{"compound": "H-covered Si(001)-2×1, strained by −1.5% in its plane", "system": "reaction PH3(g) + H* → PH2* + H2(g) (exchange with a surface group; the two bonds swap partners) at a surface Si atom, 2.29 nm² cell", "method": "r2SCAN+rVV10", "length of the new P-Si bond in the product [Å]": 2.27}